DFT results

- CaSn3O4 [Cm]: rev-vdW-DF2 Ca-site bond length averaged over the 5 nearest neighbours 2.381 angstrom
- PdZnPb2O6 [R3]: DFT-PBEsol formation energy -0.91 eV atom⁻¹
- In4GaAlN6 [Cm]: PET-OMAD-S (machine-learned potential) lowest zone-centre optic mode frequency (negative when imaginary) 83.26 cm^-1
- YVB3C [Pbam]: DFT-PBE unit cell dimension a 5.830 angstrom, lattice parameter b 11.06 angstrom, unit-cell parameter c 3.588 angstrom